Hg1 P2 (space group P6_3/mmc, #194) | PBEsol | atomic volume: 21.6 Å³/atom
Cs1 Li2 Rb3 Sb2 (space group Pm, #6) | r2SCAN | atomic volume: 40.7 Å³/atom